Simulation summary

Task: estimate the RPBE on rescaled PBEsol geometries result for an unsupported 0.45-nm-thick nanosheet with (111) faces, made of Pt in Fm-3m, cubic (2-atomic-layer-thick film).
Answer: Fermi-level DOS per atom 2.62 states/(eV atom)

Task: estimate the r2SCAN-D4//ωB97X-D3(BJ) result for gaseous Ru(acac)3 (name: tris(acetylacetonato)ruthenium) (remark: not checked against measurements).
Answer: vertical ionization energy 6.24 eV, adiabatic IE 6.09 eV, vertical electron affinity (VEA) 1.42 eV, EA_adiab 1.57 eV and VDE of the anion 1.70 eV

Task: estimate the DFT-HSE06 result for Fe(i) in 4H-SiC (total spin moment of 3 μB in the +1 charge state and 2 μB in the 0 charge state, with a metastable structure in the 0 charge state).
Answer: (+1/0) donor level above the valence band 2.18 eV and (+1/0) donor level below the conduction band 0.96 eV

Q: What does B3LYP-D4/C-PCM give for the second transition state in the aqueous cleavage of the Si-O bond of Si(OH)2F-OSi(OH)3 (a cluster model of SiO2) by HF with acetic acid (3 further explicit waters, etchant at 1 mol/L, its parts already together, associative path; at this point: 2 H transfers)?
A: The Si–O distance to the leaving group is 1.815 Å and the imaginary frequency magnitude is 740 cm⁻¹.

Task: estimate the DFT-r2SCAN result for an O atom (of a hydroxyl; neighbours In at 2.19 Å (which has 6 O), In at 2.20 Å (5 O), In at 2.29 Å (5 O); H at 0.997 Å; 1.0 Å from the defect) at interstitial H (charge +1; as a hydroxyl; nearest metals In at 2.5 Å, In at 2.7 Å, In at 2.7 Å, Zn at 2.7 Å and Ga at 2.7 Å) in amorphous InGaZnO4 (cooled at 3 K/ps) (remark: such values missed their lab check; a learned potential made the glass).
Answer: ¹⁷O C_Q -4.53 MHz and quadrupole asymmetry parameter η 0.20

Q: What does ωB97M-V//ωB97X-D3(BJ) give for gaseous HfBr(NMe2) (name: bromo(dimethylamido)hafnium) (remark: the spin-orbit correction may lower a closed shell slightly too much)?
A: The ΔE for cation relaxation from the neutral equilibrium structure is -0.29 eV and the negative-ion energy change on relaxing from the neutral's geometry is -0.17 eV.

Q: What does HSE06 + Boltzmann transport with a constant relaxation time give for CoYGe2 in Cmcm, orthorhombic (r2SCAN-relaxed structure, c < a < b) (remark: the same calculation in r2SCAN missed its lab check on Hall coefficients for a constant mean free path; so anisotropic that a polycrystal's value can lie far from the mean)?
A: The low-field ordinary Hall constant at 295 K for a field applied along the a direction (positive if hole-like) is 2.54 ×10⁻¹⁰ m³/C, the weak-field ordinary Hall coefficient at 295 K with the magnetic field along the b axis is 0.714 ×10⁻¹⁰ m³/C, the low-field ordinary Hall coefficient RH at 295 K for B ∥ c is 0.188 ×10⁻¹⁰ m³/C and the ordinary RH at 295 K (low-field limit, directional average, negative if electron-like) is 1.15 ×10⁻¹⁰ m³/C.

Q: What does r2SCAN+rVV10 give for anatase TiO2 with 1 Zr for Ti in 8 formula units ((001) film at -2% biaxial strain, space group P1, the ideal anatase cell's axes a ≤ b) (remark: this method missed its lab check; r2SCAN+rVV10 missed a lab check of how strain shifts anatase's soft mode)?
A: The ω_soft (E ∥ a) is 263 cm⁻¹, the wavenumber of the soft transverse optical phonon polarised along b is 263 cm⁻¹, the wavenumber of the soft transverse optical phonon polarised along c is 297 cm⁻¹, the fraction of the a-axis ionic permittivity due to the soft mode is 0.38, the fractional soft-mode contribution to ε_ion along b is 0.12 and the fractional soft-mode contribution to ε_ion along c is 0.43.